{"compound": "PbBaO₂", "space_group": "No. 123", "system": "constrained to the BaCaO₂ lattice", "method": "DFT-r2SCAN", "shear modulus (Hill average) [GPa]": 44.48, "Young's modulus (Hill average) [GPa]": 118.8, "elastic constant C11 [GPa]": 173.2, "elastic constant C12 [GPa]": 117.7, "elastic constant C13 [GPa]": 68.60}
{"compound": "C6H5NO2", "space_group": "P-1", "method": "HSE06+D3", "calculated smallest direct gap [eV]": 4.534}
{"compound": "Ru₅Ti₃", "space_group": "No. 123", "method": "PET-OMat-S (machine-learned potential)", "remark": "without LO-TO splitting", "highest zone-center phonon frequency [cm-1]": 330}
{"compound": "Pd₂PtFe₂Mn", "space_group": "No. 99", "method": "DFT-HSE06", "calculated band gap [eV]": 0.0}
{"compound": "Zn₄Al₆Sr", "space_group": "No. 187", "method": "MACE-MPA-0 (machine-learned potential)", "lowest optical phonon at the zone centre (negative if imaginary) [cm⁻¹]": 64.65}
{"compound": "Ba₆SiGeO₂", "space_group": "No. 121", "system": "-3% axial strain in the [110] direction", "method": "DFT-r2SCAN", "remark": "doubtful: the gap is so narrow that the bands may be crossed or inverted", "calculated smallest direct gap [eV]": 0.080}
{"compound": "AlInTe₂", "space_group": "No. 140", "method": "TPSS", "calculated band gap [eV]": 0.0}
{"compound": "Al3Cu4", "space_group": "I4/mmm", "method": "DFT-PBEsol", "calculated band gap [eV]": 0.0, "measured": "Al3Cu4 (monoclinic): band gap 0 eV (metallic, no gap)"}
{"compound": "PtNi₃Ta₈", "space_group": "No. 72", "method": "DFT-r2SCAN", "density [g/cm³]": 15.74, "mean distance to the nearest neighbour [Å]": 2.551, "lattice constant a [Å]": 8.848, "lattice constant b [Å]": 9.822, "lattice constant c [Å]": 8.834}
{"compound": "Ni₃VHf₂", "space_group": "No. 166", "method": "MVS", "density of states within about 0.2 eV of the Fermi level [states/eV per atom]": 1.042}
{"compound": "TaAgGa2", "space_group": "P4/mmm", "system": "on the lattice of TaCuGa2", "method": "DFT-PBEsol", "elastic Debye temperature [K]": 364.3}
{"compound": "Cd2TaN3", "space_group": "C2/m", "method": "DSH", "calculated band gap [eV]": 2.1}